## Al2O3 (space group Pbcn), Ir substituting for Al, 1 in 16
PBEsol results
ΔE_sub: 7.16 eV

## Pd4Sc5Si6 (space group Immm, No. 71)
PBEsol results
density of states within about 0.4 eV of the Fermi energy: 0.336 states/eV per atom